DFT results

Formula & System & Theory & Remark & d(Si–O) between the attacked and leaving atoms [Å] & Distance between the attacked Si and the attacking H of the molecule [Å] & H···H distance (attacking atom of the molecule to transferred atom) [Å] & Interatomic distance between the departing O and the migrating H [Å] \\
\hline
Si28B6P4O75 glass (a borophosphosilicate with Si, B and P in the atomic proportions 14:3:2) & reaction Si-O + H2 → Si-H + H-O of one molecule with one Si-O bond, at one 1.6 Å bond picked for a low transition state, with the attacked Si bonded to 4 O, and the leaving O to 2 Si at an angle of 149° to the bond, with the molecule beside it, before it reacts & r2SCAN+rVV10 & the glass is a bond-switching model & 1.60 & 4.92 & 0.74 & 3.32 \\